First-principles data

Q: What does scalar-relativistic r²SCAN give for an isolated Ti⁰–Nb⁰ atom pair (lowest state identified, negative values mean the niobium end is negative)?
A: The dipole moment at R = 2 Å is -0.20 D.

Q: What does r²SCAN+rVV10 give for tetragonal (P42/nmc) Hf0.5Zr0.5O2 with Ca on 3.12% of the cation sites, compensating vacancies on 1.56% of the O sites and uncompensated vacancies on 3.12% of the O sites (stress-free, one quasi-random Zr16Hf15CaO61 cell) (remark: not checked against measurements)?
A: The shortest axis of the pseudocubic unit cell is 5.072 Å, the second-longest pseudocubic lattice parameter is 5.075 Å and the long-axis lattice parameter of the pseudocubic cell is 5.164 Å.

Task: estimate the HSE06 on r²SCAN geometries result for a Zn atom (bonded to 4 O at 1.97 to 2.07 Å) in amorphous In-Zn oxide (In:Zn = 2:1) (defect-free, quenched sample 2) (remark: such values missed their lab check; a learned potential made the glass).
Answer: electric quadrupole interaction constant C_Q(⁶⁷Zn) -18.2 MHz

Q: What does PBEsol + transition-state theory with r²SCAN vibrations give for the Ir adatom on fcc Ir(311) (ideal cut) (remark: the same calculation in r2SCAN missed its lab check)?
A: The log10 of the [0-11]-direction defect diffusion coefficient in cm²/s at 300 °C is -11.5, the common logarithm of the surface mass-transport product δD (cm³/s) for diffusion along [0-11] at 100 °C is -32.2, the common logarithm of the surface mass-transport product δD (cm³/s) for diffusion along [0-11] at 300 °C is -24.6 and the common logarithm of the surface mass-transport product δD (cm³/s) for diffusion along [0-11] at 400 °C is -22.5.

Q: What does PBE0-D3(BJ)//ωB97X-D3(BJ) give for the gas-phase dissociative electron attachment e⁻ + nPrOH → nPr⁻ + OH (parent molecule: 1-propanol) (remark: not checked against measurements)?
A: The thermodynamic threshold energy at 0 K is 4.03 eV.

Task: estimate the ωB97M-V//ωB97X-D3(BJ) result for gaseous ZrCl3(SMe) (name: trichloro(methanethiolato)zirconium).
Answer: S 3p contribution to the hole orbital after ionisation without geometry relaxation 78 %, Zr 4d contribution to the hole orbital after ionisation without geometry relaxation 8 %, Cl 3p contribution to the hole orbital after ionisation without geometry relaxation 6 %, H 1s contribution to the hole orbital after ionisation without geometry relaxation 5 % and RMS radius of the vertically ionized orbital 1.7 Å

Q: What does HSE06 (partly with r²SCAN force constants) + T-matrix and Boltzmann transport give for interstitial Al in zinc-blende InP (space group F-43m) (charge +3, no free-carrier scattering, 1e20 defects/cm³) (remark: the same calculation in r2SCAN missed its lab check on dopants that give free carriers; the defect's scattering is probably a little low)?
A: The mean phonon-defect scattering rate τ⁻¹ at a frequency of 0.5 THz is 0.015 ns⁻¹, the mean phonon-defect scattering rate τ⁻¹ at a frequency of 1 THz is 0.80 ns⁻¹, the mean phonon-defect scattering rate τ⁻¹ at a frequency of 1.5 THz is 25 ns⁻¹, the mean phonon-defect scattering rate τ⁻¹ at a frequency of 2 THz is 91 ns⁻¹ and the mean phonon-defect scattering rate τ⁻¹ at a frequency of 3 THz is 65 ns⁻¹.

Task: estimate the LAK on r²SCAN geometries result for an O atom (bonded to 3 Ga; 3.03 Å from the defect) at interstitial H (charge +1; as a hydroxyl; nearest metals Ga at 2.4 Å, Ga at 2.5 Å, Ga at 2.6 Å, Ga at 2.6 Å and Ga at 2.7 Å) in Ga2O3 (amorphous) (remark: such values missed their lab check; a learned potential made the glass).
Answer: ¹⁷O QCC (C_Q) 5.42 MHz

Task: estimate the PBE0-D3(BJ)/SMD//B3LYP-D4 result for the aqueous reaction [BF(OH)2-OH]⁻ + HF (B-O bond cleavage) (dissociative reaction path, 1 M etchant, 3 added explicit waters) (remark: this method missed its lab check; the change with temperature is unreliable).
Answer: log10 of the Eyring rate constant per bond (s⁻¹) at 80 °C and 1 M etchant 6.9

Task: estimate the DFT (PBEsol) result for the rutile polymorph of TiO2 ((111) film at -3% biaxial strain, space group Cm, the ideal rutile cell's axes a ≤ b, single domain at 0 K and fixed strain) (remark: the same calculation in r2SCAN+rVV10 missed its lab check; functionals disagree on how polar it is; seems to include a switch that may be irreversible; the cell is polar, so this may be a frozen ferroelectric's response; undoped rutile TiO2 comes out much too soft).
Answer: large-signal out-of-plane permittivity over ±1 MV/cm 370, induced polarization along the film normal at E = 1 MV/cm (stiffer bias polarity) 10.01 μC/cm2 and ESD (1 MV/cm, field normal to film, stiffer sense) 4.57 J/cm³

Task: estimate the r²SCAN+rVV10 result for cluster of 4 Co atoms on Ru(0001) (adsorption only, no surface reaction) (remark: this method missed its lab check; the program warned about an electronic state).
Answer: energy of the heaped or upright form less the flat-lying form 1.24 eV

Q: What does a collision-limit estimate on PBE0-D3(BJ) with Lindemann falloff give for the gas-phase reaction Ir(CH2CHCH2)(CO)3 → Ir(CO)3 + CH2CHCH2 (remark: not checked against measurements)?
A: The log10 of an upper bound on the rate constant in s⁻¹ at 300 °C, in 100 Pa of N2 is -3.7.

Q: What does HSE06 on r²SCAN geometries give for an O atom (bonded to 1 Ga and 2 Zn; 3.63 Å from the defect) at interstitial H (charge -1; as H on metal; nearest metals Zn at 1.6 Å, Zn at 1.8 Å, Zn at 1.9 Å, Zn at 3.3 Å and Zn at 3.4 Å) in amorphous Ga-Zn oxide (Ga:Zn = 1:5) (remark: such values missed their lab check; a learned potential made the glass; usually not the lowest form at this charge; the sign means little, as η is near 1)?
A: The ¹⁷O QCC (C_Q) is -5.34 MHz.

Q: What does ωB97M-V//ωB97X-D3(BJ) give for the gas-phase dissociation HfHCl⁻ → HfCl + H⁻ (remark: not checked against measurements)?
A: The ΔE_diss(0 K) is 3.05 eV.

Task: estimate the r²SCAN+rVV10 result for the reaction [CH3O3S]* + HfCp(NMe2)3 → NMe2* + [CH3O3S]Hf(C5H5)(NMe2)2* (HfCp(NMe2)3 = (cyclopentadienyl)tris(dimethylamido)hafnium) at a full inhibitor layer of methanesulfonic acid (bound by MeSO3H + OH* → CH3SO3* + H2O; 4.2 per nm²) on non-crystalline HfO2 with 6.7 surface OH groups per square nanometer (1.19 nm² of surface per supercell) (remark: not checked against measurements; from a constrained structure, not a true saddle; one patch of a glass that a learned potential made).
Answer: apparent barrier (transition state vs. separated reactants) 1.22 eV and activation energy E_a referenced to the adsorbed state 1.99 eV

Task: estimate the LC-ωPBE-D3(BJ)/SMD//B3LYP-D4 result for the Si–C bond-breaking reaction of SiF3-CH2SiH3 (a cluster modeling SiC or SiCO) with OH⁻ in water (with 3 extra explicit water molecules and 1 M etchant, via an associative route) (remark: this method missed its lab check).
Answer: Gibbs free energy of the reactant complex relative to the separated reactants at 25 °C 32.1 kJ/mol, Gibbs energy of the addition intermediate at 25 °C measured from the isolated reactants -53.2 kJ/mol, Gibbs energy of the second transition state relative to the separated reactants (Si-O forms, Si-C breaks and H transfer, 25 °C) 86.4 kJ/mol and Gibbs free energy of the product complex relative to the separated reactants at 25 °C -139.8 kJ/mol